Computed values

Sr3Zn3Si2Ge in R32 by r2SCAN -> bulk modulus K 54 GPa
TaW5 in C2/m by PBEsol -> bulk modulus K 304 GPa
MgSiSbAs in I212121 by r2SCAN -> bulk modulus K 55 GPa
TaNb in R-3m by HISS -> bulk modulus K 208 GPa